Simulation summary

Calculations on the recoil ejection of Si from the surface of bare NiSi(010), in the setting Pnma, whose b is the shortest axis (kick 25° from the outward normal at a random open azimuth to the Si atom, which has 4 Si-Ni and 1 Si-Si bonds to the surface and lies 0.01 Å below the highest atom, 1.13 nm² cell at 0 K, one trajectory after a recoil of 9.137 eV) with r²SCAN molecular dynamics yield a magnetic moment within the Si's atomic spheres (at 8.03 fs) of 0.00 μB, a magnetic moment within the Si's atomic spheres (at 15.21 fs) of 0.00 μB, a magnetic moment within the Si's atomic spheres (at 22.84 fs) of 0.00 μB, a magnetic moment within the Si's atomic spheres (at 31.05 fs) of 0.00 μB, a magnetic moment within the Si's atomic spheres (at 41.58 fs) of 0.30 μB and a magnetic moment within the Si's atomic spheres (at 54.81 fs) of 0.45 μB.